Calculations on WRuO4 (Cmmm) (at 8 GPa) with DFT-PBEsol yield a c-axis length of 2.740 angstrom, a mass per unit volume of 9.274 g/cm3, an avg. NN distance r_NN of 1.937 angstrom and a mean distance d_avg of the 6 nearest atoms from the Ru site of 1.985 angstrom.